Simulation summary

## tetragonal AlInLi2S4 (I-42m)
r2SCAN50 results
calculated band gap: 6.17 eV

## hexagonal CrP2 (P-6m2)
WC results
remark: without LO-TO splitting
ω_max(Γ): 535 cm-1

## tetragonal SnCeO4 (P4/mmm), under biaxial strain of -4.5% in the (001) plane, other dimensions fixed
rVV10+U+SOC results
ΔE vs. the undeformed cell: 78.88 meV atom⁻¹
average in-plane normal stress (+ tensile, − compressive): -24.23 GPa

## monoclinic RbCl2 (C2/m)
PBEsol results
ρ_calc: 2.490 g/cm³
average nearest-neighbor distance ⟨d_NN⟩: 2.705 angstrom
cell length a: 19.95 angstrom
b-axis lattice constant: 4.538 angstrom
lattice parameter c: 4.607 angstrom
angle between the a and c axes of the conventional cell: 90.57 °

## orthorhombic TiRu2HfO8 (Cmmm)
v2-sregTM results
calculated band gap: 0.00 eV

## KBiS2 (P-3m1)
RPA@r2SCAN results
ΔH_f: -0.94 eV/atom

## tetragonal Cd2GeSiP4 (I-4)
r2SCAN+SOC results
volume: 21.8 Å3/atom

## MgNbRh2 (P4/mmm)
PBEsol results
volume: 15.2 Å3/atom

## Zr3Cu2 (I4/mmm), at 4 GPa
r2SCAN results
cell length a: 3.232 angstrom
lattice parameter c: 17.09 angstrom
ρ_calc: 7.456 g/cm³
average nearest-neighbor distance ⟨d_NN⟩: 2.754 angstrom
mean distance between the Zr site and its first-shell neighbors: 3.090 angstrom

## tetragonal In4Co2Fe (I4/mmm)
HSE06 results
remark: doubtful: the cell isn't fully relaxed
DOS within ~0.4 eV of E_F: 0.330 states/eV per atom
spin polarisation near the Fermi level: -18.79 %
highest spin magnetic moment among all atomic sites: 2.970 Bohr magnetons

## hexagonal Co2NiSiGe (P-6m2)
r2SCAN results
ΔH_f: -0.14 eV/atom

## trigonal Mo2Ti2SSe7 (P3m1)
r2SCAN+rVV10 results
lowest Γ-point phonon frequency excluding acoustic modes (imaginary reported as negative): 15.14 cm-1

## monoclinic Pt2ZrS3Se3 (Cm)
r2SCAN+D3(BJ) results
lowest Γ-point phonon frequency excluding acoustic modes (imaginary reported as negative): 26.70 cm-1

## rhombohedral RuLa2Se (R-3m)
PBEsol results
second-order elastic constant C33: 105.1 GPa
second-order elastic constant C44: 35.19 GPa
ν_H: 0.335
longitudinal wave velocity of the polycrystalline aggregate: 3.870 km s⁻¹
isotropic aggregate V_S: 1.927 km s⁻¹
elastic Debye temperature θ_D: 215.8 K

## tetragonal La2Cu2Sb2N (I4/mmm)
PET-OMAD-S (machine-learned potential) results
ΔH_f: -0.60 eV/atom

## Heusler AlRu2Nb
WC results
DOS within ~0.2 eV of E_F: 0.079 states/eV per atom

## monoclinic Sn2Ge2STe2Se (Pm)
rVV10 results
volume: 29.1 Å3/atom

## cubic ZnBe3Se4 (P-43m), pressure: 10 GPa
DD-RSH-CAM results
calculated band gap: 3.77 eV

## 3R-WS2 (R3m), -0.5% uniaxial strain along [11-20]
HLE17 results
calculated minimum direct band gap: 1.768 eV
experiment: unstrained WS2 (3R, R3m): smallest direct gap 2.06 eV (77 K, A exciton transition energy, exciton binding not added)

## monoclinic Al2Ga4N4SbP (Cm)
optB86b-vdW results
DOS within ~0.4 eV of E_F: 0.096 states/eV per atom

## cubic Ir7Fe (Fm-3m)
HSE06 results
remark: not the ground state
second-order elastic constant C44: 272.7 GPa
highest spin magnetic moment among all atomic sites: 3.740 Bohr magnetons
ν_H: 0.240
longitudinal wave velocity of the polycrystalline aggregate: 5.626 km s⁻¹
isotropic aggregate V_S: 3.291 km s⁻¹
elastic Debye temperature θ_D: 451.6 K

## CuAu-ordered In0.5Ga0.5P (P-4m2)
r2SCAN results
ΔH_f: -0.42 eV/atom

## tetragonal NbCrBa2SO5 (I4mm)
r2SCAN results
remark: not the ground state
volume: 14.8 Å3/atom

## orthorhombic Mo2ZrO8 (Pmn2_1), +2% axial strain in the [010] direction
r2SCAN results
ΔE vs. the undeformed cell: 0.879 meV atom⁻¹
tension-positive uniaxial stress: 0.747 GPa